In4N3P [P3m1]
functional: r²SCAN+SOC
density of states N(E) averaged over approximately E$_F$ ± 0.4 eV: 0.072 states/eV per atom

Ta3NbC2N2 [Pmm2]
functional: r2SCAN
density of states N(E) averaged over approximately E$_F$ ± 0.4 eV: 0.485 states/eV per atom

hexagonal CPd$_3$ [P6$_3$22, no. 182]
functional: LAK
density of states N(E) averaged over approximately E$_F$ ± 0.4 eV: 0.398 states/eV per atom

trigonal CN$_2$Nb$_2$Ta [P3m1, no. 156], O$_{C}$ (site 1 of 2), 1 in 8
functional: PBEsol
density of states N(E) averaged over approximately E$_F$ ± 0.4 eV: 0.299 states/eV per atom

In6GaBi [P4/mmm], Mg substituting for In (next to 4 Ga and 8 In), 1 in 24
functional: r2SCAN
density of states N(E) averaged over approximately E$_F$ ± 0.4 eV: 0.417 states/eV per atom

tetragonal AuCu$_3$Zn$_4$ [P4/mmm, no. 123]
functional: AM05
density of states N(E) averaged over approximately E$_F$ ± 0.4 eV: 0.251 states/eV per atom

cubic CoGaMn$_2$ [F$\bar{4}$3m, no. 216], Mg$_{Ga}$, 1 in 8
functional: PBEsol
remark: doubtful
density of states N(E) averaged over approximately E$_F$ ± 0.4 eV: 0.565 states/eV per atom
spin polarization near E$_F$: 58.93 %
net spin magnetic moment per cell: 15.28 μ_B
highest spin moment of any atom: 2.622 μ_B

tetragonal As$_3$Ca$_2$Mg$_5$N$_2$ [I4/mmm, no. 139]
functional: HSE06
density of states N(E) averaged over approximately E$_F$ ± 0.4 eV: 0.410 states/eV per atom

InFe2Co9N3 [P-3m1]
functional: PBEsol
density of states N(E) averaged over approximately E$_F$ ± 0.4 eV: 0.855 states/eV per atom
spin polarization near E$_F$: -54.99 %
highest spin moment of any atom: 3.045 μ_B
enthalpy of mixing ΔH$_{mix}$ from the Pm$\bar{3}$m end members FeCo$_3$N and InCo$_3$N: -1.461 meV/atom

monoclinic Al$_8$Hf$_3$Nb [Cm, no. 8], Si$_{Al}$ (site 2 of 4), 1 in 24
functional: HSE06
density of states N(E) averaged over approximately E$_F$ ± 0.4 eV: 0.357 states/eV per atom

trigonal ordered Sn$_{1.5}$Si$_{5.5}$C [P3m1, no. 156], P$_{Si}$ (site 10 of 11), 9.09% P
functional: LDA
density of states N(E) averaged over approximately E$_F$ ± 0.4 eV: 0.219 states/eV per atom

orthorhombic Ir$_2$O$_8$RuTi [Imm2, no. 44]
functional: MS-PBEl
density of states N(E) averaged over approximately E$_F$ ± 0.4 eV: 0.451 states/eV per atom
enthalpy of mixing ΔH$_{mix}$ from the I41md end members RuIrO$_4$ and TiIrO$_4$: 17.34 meV/atom